DFT results

Formula; Symmetry; System; Theory; Result
RuCoGa2; P4/mmm; -; r2SCAN+rVV10; calculated band gap 0.00 eV
PdB; #164; -; PBEsol; "elastic constant C33 392.1 GPa; elastic constant C44 69.97 GPa; Poisson's ratio (Hill average) 0.336; longitudinal speed of sound in a polycrystal 5.771 km/s; transverse speed of sound in a polycrystal 2.868 km/s; elastic Debye temperature 433.1 K"
SrRuIrSi2; #119; -; AM05; calculated band gap 0.00 eV
In2GaBSb3P; #25; -; PET-OMAD-S (machine-learned potential); bulk modulus 59 GPa
Cu2CdGeS2Se2; Fmm2; -3.6% biaxial strain in the (001) plane, other dimensions held; LDA; calculated smallest direct gap 0.365 eV
Zr2MoAg; #123; -; r2SCAN+SOC; volume 19.4 Å³ per atom
SnSi2; #119; -2% (001) biaxial strain; LDA; volume 23.6 Å³ per atom
ScTaO4; #119; -; SCAN; calculated band gap 3.18 eV
Cd3N2; #164; using the Ca3N2 cell parameters; LDA+SOC; density of states within about 0.2 eV of the Fermi level 0.111 states/eV per atom
TiSi; #123; -; OFR2; "density of states within about 0.2 eV of the Fermi level 0.501 states/eV per atom; mean Fermi velocity 4.913 10⁵ m/s"
CdIn2SnAs4; I-42m; -; PET-OMAD-S (machine-learned potential); "elastic constant C44 34.56 GPa; Poisson's ratio (Hill average) 0.294; longitudinal speed of sound in a polycrystal 3.968 km/s; transverse speed of sound in a polycrystal 2.143 km/s; elastic Debye temperature 234.0 K"
KNaO6At2; #146; -; HSE06; calculated smallest direct gap 2.538 eV